Computed values

crystal	space group	functional	E$_{form}$ [eV atom⁻¹]
Cs2Pt3Po4	Fmmm	r2SCAN+rVV10	-0.52
TlAg$_2$CrF$_8$	#10	r2SCAN+U	-2.06
NbWS4	Pm	r2SCAN+rVV10	-1.06
Mg$_3$NbCo$_8$	#156	r²SCAN	-0.01
Ca3Au7Ge4	Imm2	r²SCAN	-0.53
HfV$_2$Fe$_9$	#166	r²SCAN	-0.03
K$_2$MgVBr$_6$	#14	r2SCAN+U+rVV10	-1.65
Ti5ZnAl4	P4/mmm	r²SCAN	-0.41